First-principles data

clean tungsten (110) surface, reaction Ru(EtCp)2 → C14H17Ru* + H* (by C-H scission; Ru(EtCp)2 = bis(ethylcyclopentadienyl)ruthenium) at a full inhibitor layer of trimethoxy(propyl)silane (bound by Si(nPr)(OMe)3 → SiC5H13O2* + CH2O* + ½ H2; 2.0 per nm²), surface cell area 1.48 nm² / r²SCAN+rVV10 (remark: the inhibitors move aside, over an unknown barrier) / atoms-in-molecules (AIM) charge of the reacting W atom at the transition state 0.28 e / atoms-in-molecules (AIM) charge of the reacting C atom at the transition state -0.25 e / atoms-in-molecules (AIM) charge of the reacting H atom at the transition state -0.16 e
α-cristobalite SiO$_2$(101) with 4.9 single Si-OH groups per nm², reaction O-WF5* + SiH4 → O-WHF4* + SiH3F (ligand swap with a co-reactant; following O-H* + WF6 → O-WF5* + HF; the grafted W is bonded to one O of the surface), 1.63 nm² supercell / r²SCAN+rVV10 / Bader partial charge of the reacting tungsten atom at the transition state 3.31 e / Bader partial charge of the reacting fluorine atom at the transition state -0.76 e / Bader partial charge of the reacting silicon atom at the transition state 2.86 e / Bader partial charge of the reacting hydrogen atom at the transition state -0.55 e